DFT results

Crystal, Space group, System, Functional, Remark, Excess energy with respect to bulk at 0 K [eV per atom], Excess energy normalized by the nominal surface area at 0 K [J m-2]
Ir, Fm-3m, "free-standing 0.92 nm diameter [111] nanowire, 31 atoms per repeat", PBEsol on rescaled r²SCAN geometries, not checked against measurements, 1.403, 3.65